{"compound": "Co3 Cu4 Pt1", "space_group": "#10", "system": "+0.8% biaxial strain parallel to (001)", "method": "DFT-PBEsol", "average volume per atom [Å³/atom]": 11.6}